Simulation summary

amorphous InGaZnO4 with a low mass density of 4.75 g cm⁻³, Ga atom (bonded to 4 O; 3.95 Å from the defect) at an O vacancy (charge +2; the missing O was bonded to 2 In, 1 Ga and 1 Zn; nearest metals Ga at 2.1 Å, In at 2.2 Å, In at 2.7 Å, Zn at 2.9 Å and Ga at 3.1 Å) by HSE06 on r2SCAN geometries (remark: such values missed their lab check; a learned potential made the glass; includes a lasting rearrangement of the glass) → ⁷¹Ga quadrupolar coupling constant C_Q -19.0 MHz
amorphous Ga2O3 (a-Ga2O3), Ga atom (bonded to 5 O; 3.55 Å from the defect) at interstitial H (charge -1; as H on metal; nearest metals Ga at 1.5 Å, Ga at 2.3 Å, Ga at 3.0 Å, Ga at 3.4 Å and Ga at 3.5 Å) by HSE06 on r2SCAN geometries (remark: such values missed their lab check; a learned potential made the glass; usually not the lowest form at this charge; includes a lasting rearrangement of the glass) → ⁷¹Ga quadrupolar coupling constant C_Q 20.5 MHz
amorphous mixed oxide of indium, gallium and zinc in the atomic proportions 1:3:6, Ga atom (bonded to 4 O at 1.80 to 1.87 Å) (the 4th highest in coupling of 4 such), undefected host, quenched structure no. 3 by r2SCAN with semicore states (remark: such values missed their lab check; a learned potential made the glass) → ⁷¹Ga quadrupolar coupling constant C_Q 12.5 MHz